| compound | symmetry | system | method | result |
|---|---|---|---|---|
| MgBeH4 | Pnma | - | r2SCAN meta-GGA | volume 9.1 Å³ per atom |
| ZrMo3N6 | P63/mcm | (0001) surface | DFT (PBEsol) | work function 7.15 eV |